| Compound | Symmetry | Functional | Result |
|---|---|---|---|
| BiAuSnTe3 | P21/m | r²SCAN+rVV10 | Bi 6s orbital occupancy per atom 2.0; occupied Bi 6s band centre relative to the VBM -10.83 eV; Bi 6p orbital occupancy per atom 2.6; Au 5d orbital occupancy per atom 9.7; occupied Au 5d band centre relative to the VBM -4.26 eV; Sn 5s orbital occupancy per atom 1.9 |
| ZnIn3 | R-3m | DFT (r2SCAN) | ratio of absorption cross-section to particle volume for a small sphere suspended in water at wavelengths of 400 to 700 nm 5.3 μm²/μm³; ratio of absorption cross-section to particle volume for a small sphere suspended in water at wavelengths of 700 to 1350 nm 1.9 μm²/μm³ |